Simulation summary

GaAs (F-43m) with Ca replacing 3.12% of the Ga atoms (6.9×10²⁰ cm⁻³), periodic array of neutral dopants, at the undoped r2SCAN lattice by DFT-r2SCAN (remark: not checked against measurements) => calculated change in the band gap from the dopants' lattice strain alone -0.122 eV
Si (Fd-3m) with Se on 0.781% of the Si sites (3.9×10²⁰ cm⁻³), periodic array of neutral dopants, at the undoped r2SCAN lattice by DFT-r2SCAN (remark: not checked against measurements) => calculated change in the band gap from the dopants' lattice strain alone 0.002 eV
GaAs (F-43m) with Tl on 6.25% of the Ga sites (1.4×10²¹ cm⁻³), periodic array of neutral dopants, at the undoped r2SCAN lattice by DFT-r2SCAN (remark: not checked against measurements) => calculated change in the band gap from the dopants' lattice strain alone -0.151 eV
Ge (Fd-3m) with Se on 1.56% of the Ge sites (6.8×10²⁰ cm⁻³), periodic array of neutral dopants, at the undoped r2SCAN lattice by DFT-r2SCAN (remark: not checked against measurements) => calculated change in the band gap from the dopants' lattice strain alone -0.029 eV